Calculated properties

formula & space group & case & theory & remark & surface energy [J/m2] \\
\hline
NaNiO2 & Pmmn & (010) surface, 11.3 Å film & r2SCAN+rVV10 & doubtful: a missing or small moment may come from starting with too little spin, or none & 0.42 \\
Ta$_{4}$TiC$_{5}$(010) surface & Immm & 6.6 Å thick film & PBEsol & - & 1.84 \\
marcasite-type nickel diselenide(100) surface & - & 12.1 Å thick film & MS-PBEl & doubtful: it includes the strain energy of another functional's geometry & 0.64 \\
NbPt$_{6}$Ni$_{2}$(001) surface & C2/m & 11.5 Å thick film & MACE-MPA-0 (machine-learned potential) & - & 1.74 \\
Pd$_{2}$Ni(010) surface & Immm & 9.2 Å thick film & HISS & doubtful: it includes the strain energy of another functional's geometry & 1.22 \\
cesium potassium antimonide(110) surface & Fm$\bar{3}$m & 12.1 Å thick film & r2SCAN & - & 0.30 \\
TiNbWAl(110) surface & P4mm & 4.6 Å thick film & HSE06 & doubtful: it includes the strain energy of another functional's geometry & 2.45 \\
CuNiSbS3 & P212121 & (010) surface, 3.7 Å film & r2SCAN & - & 0.55 \\
SrCaAg$_{2}$As$_{2}$(11$\bar{2}$0) surface & P$\bar{3}$m1 & 8.9 Å thick film & r2SCAN+rVV10 & - & 0.96 \\
cesium silver bismuth chloride(100) surface & I4/m & 3.8 Å thick film & r2SCAN & doubtful: it includes the strain energy of another functional's geometry & 0.31 \\
BaFeTeO$_{6}$(11$\bar{2}$0) surface & P312 & 5.1 Å thick film & MACE-MPA-0 (machine-learned potential) & - & 0.66 \\
Sc$_{2}$SnO$_{2}$(100) surface & I4/mmm & 5.3 Å thick film & rVV10 & - & 1.09 \\
Zr$_{4}$AuGa(101) surface & P4/mcc & 6.3 Å thick film & HSE06 & doubtful: it includes the strain energy of another functional's geometry & 1.69 \\
CaMgPt2Al2 & P-3m1 & (10-10) surface, 7.6 Å film & LDA & doubtful: it includes the strain energy of another functional's geometry & 1.77 \\
germanium dioxide(100) surface & Pnma & 4.8 Å thick film & revTPSS & doubtful: it includes the strain energy of another functional's geometry & 0.78 \\
ZrAuGa & Pnma & (110) surface, 3.4 Å film & r2SCAN & - & 1.62 \\
AlB2-type vanadium diboride(10$\bar{1}$1) surface & P6/mmm & 3.9 Å thick film & SevenNet-0 (machine-learned potential) & - & 2.56 \\
KTlSe3 & Cmc21 & (110) surface, 12.0 Å film & HSE06 & - & 0.13 \\
MgZn$_{3}$Se$_{3}$Te(11$\bar{2}$0) surface & R3m & 10.3 Å thick film & LDA & doubtful: it includes the strain energy of another functional's geometry & 0.45 \\
MoFe$_{4}$(110) surface & I4/m & 18.0 Å thick film & MS-B86bl & doubtful: it includes the strain energy of another functional's geometry & 2.85 \\
FePt$_{2}$Ni$_{2}$(11$\bar{2}$0) surface & R3m & 8.0 Å thick film & PBEsol & - & 2.38 \\
Fe$_{3}$Co$_{3}$Ni(11$\bar{2}$0) surface & R3m & 3.7 Å thick film & MEAM (force field) & - & 2.22 \\
gallium tantalate(001) surface & C2/m & 12.8 Å thick film & r2SCAN & - & 0.57 \\
Ba$_{2}$Ca$_{3}$Ag$_{2}$(110) surface & C2/m & 4.2 Å thick film & HSE03 & doubtful: it includes the strain energy of another functional's geometry & 0.48 \\
AgCu$_{3}$(110) surface & P4/mmm & 11.4 Å thick film & r2SCAN & - & 1.37 \\
CuPt-ordered Ga$_{2}$PAs(11$\bar{2}$0) surface & - & 3.9 Å thick film & PBEsol & - & 0.61 \\
InMnGaF$_{6}$(11$\bar{2}$0) surface & P312 & 10.9 Å thick film & HSE06 & - & 0.31 \\
In$_{2}$Ga$_{2}$S$_{5}$Se(100) surface & C2 & 13.9 Å thick film & LDA & doubtful: it includes the strain energy of another functional's geometry & 0.43 \\
Sn$_{2}$GeSe$_{3}$(11$\bar{2}$0) surface & P3m1 & 6.2 Å thick film & r2SCAN & - & 0.32 \\
LaAuS2 & C2/m & (010) surface, 4.6 Å film & HSE03 & doubtful: it includes the strain energy of another functional's geometry & 0.39 \\
ScRuPtSn(100) surface & I$\bar{4}$m2 & 6.4 Å thick film & optB88-vdW & doubtful: it includes the strain energy of another functional's geometry & 1.59 \\
Cd$_{4}$ZnSTe$_{4}$(11$\bar{2}$0) surface & R3m & 8.9 Å thick film & LDA & doubtful: it includes the strain energy of another functional's geometry & 0.38 \\